First-principles data

underdense amorphous InGaZnO4 of density 4.75 g/cm³, O atom (bonded to 1 In, 1 Ga and 2 Zn; 2.87 Å from the defect) at an O vacancy (charge 0; the missing O was bonded to 1 In, 2 Ga and 1 Zn; nearest metals Ga at 1.6 Å, In at 2.1 Å, Ga at 2.2 Å, Zn at 2.5 Å and Ga at 2.9 Å) by LAK on r2SCAN geometries (remark: such values missed their lab check; a learned potential made the glass) => C_Q (e²qQ/h) of ¹⁷O 2.64 MHz
a-Ga2O3, O atom (bonded to 3 Ga at 1.85 to 2.03 Å), melt-quench model no. 3, without defects by LAK on r2SCAN geometries (remark: such values missed their lab check; a learned potential made the glass) => C_Q (e²qQ/h) of ¹⁷O 4.93 MHz
a-In–Ga–Zn–O with cation ratio In:Ga:Zn = 1:1:2, O atom (of a hydroxyl; neighbours Zn at 1.91 Å (which has 4 O), Zn at 2.05 Å (5 O); H at 0.966 Å; 0.97 Å from the defect) at interstitial H (charge -1; as a hydroxyl; nearest metals Zn at 2.5 Å, Zn at 2.6 Å, Ga at 2.9 Å, In at 3.4 Å and Ga at 3.5 Å) by LAK on r2SCAN geometries (remark: such values missed their lab check; a learned potential made the glass; metals trap two of the electrons, and in HSE06 such forms are almost never as stable as charge +1; the sign means little, as η is near 1) => C_Q (e²qQ/h) of ¹⁷O -7.21 MHz, EFG asymmetry parameter η 0.96
amorphous indium zinc oxide with an atomic In:Zn ratio of 1:5, O atom (bonded to 4 Zn; 2.77 Å from the defect) at interstitial H (charge -1; as a hydroxyl; nearest metals Zn at 2.4 Å, Zn at 2.5 Å, Zn at 2.5 Å, Zn at 2.6 Å and Zn at 2.7 Å) by HSE06 on r2SCAN geometries (remark: such values missed their lab check; a learned potential made the glass; metals trap two of the electrons, and in HSE06 such forms are almost never as stable as charge +1; includes a lasting rearrangement of the glass) => C_Q (e²qQ/h) of ¹⁷O 1.94 MHz